{"formula": "alpha-alumina", "case": "Zn–vacancy defect pair (Zn_Al–Va_O), charge +2, spin 1/2, about C1 symmetry, nucleus: O with 3 Al at 1.85 to 1.99 Å and 1 Zn at 1.90 Å, 3.87 Å from the atom with the most spin, mean of 2 alike", "xc": "r2SCAN on HSE06 geometries", "remark": "in a test radical the isotropic part was over 25% off the all-electron value", "isotropic ¹⁷O hyperfine coupling a [MHz]": -30.4, "axial ¹⁷O hyperfine coupling b (A∥ = a + 2b) [MHz]": -28.3}